1. CO on alpha-Al2O3(1-102) bearing 4.1 singly coordinated OH and 4.1 bridging OH per nm², undissociated, 0.82 molecules/nm²: r2SCAN+rVV10 energy cost of deforming the surface to its adsorbed geometry 0.17 eV, adsorbate preparation energy 0.00 eV, interaction energy between the deformed adsorbate and the deformed surface -1.00 eV, adsorption energy contribution from nonlocal vdW correlation -0.16 eV, change in zero-point energy upon adsorption 0.07 eV, highest harmonic wavenumber of the adsorbate 2227 cm^-1
2. ZrCp(NMe2)3 adsorbed on bare GaN(10-10), undissociated, 0.55 molecules/nm²: r2SCAN+rVV10 (remark: partly dissociated, with a bond stretched by over 18%) energy cost of deforming the surface to its adsorbed geometry 0.92 eV, adsorbate preparation energy 3.59 eV, interaction energy between the deformed adsorbate and the deformed surface -8.36 eV, adsorption energy contribution from nonlocal vdW correlation -1.07 eV
3. CH4 adsorbed on bare monoclinic ZrO2(001), coverage 0.93 per nm², intact: r2SCAN+rVV10 (remark: the surface is metastable, as it has a lower form) energy cost of deforming the surface to its adsorbed geometry 0.03 eV, adsorbate preparation energy 0.02 eV, interaction energy between the deformed adsorbate and the deformed surface -0.32 eV, adsorption energy contribution from nonlocal vdW correlation -0.14 eV, change in zero-point energy upon adsorption 0.04 eV, highest harmonic wavenumber of the adsorbate 3157 cm^-1
4. acetylacetone (enol) adsorbed on Pt(111), with a quarter layer of O in fcc hollows (2×2), undissociated, 0.94 molecules/nm²: r2SCAN+rVV10 (remark: a bond of the surface opens) energy cost of deforming the surface to its adsorbed geometry 2.29 eV, adsorbate preparation energy 4.03 eV, interaction energy between the deformed adsorbate and the deformed surface -7.88 eV, adsorption energy contribution from nonlocal vdW correlation -0.68 eV